Computed values

* La2Te4SeS (Amm2, #38), at a temperature of 600 K: r2SCAN+rVV10 (remark: metallic, and in good metals electrons carry most of the heat; the lattice part leaves out scattering by electrons, so may be too high) lattice thermal conductivity within one 100 nm grain (a) 2.2 W/(m K), lattice thermal conductivity within one 100 nm grain (b) 2.0 W/(m K), lattice thermal conductivity within one 100 nm grain (c) 0.24 W/(m K)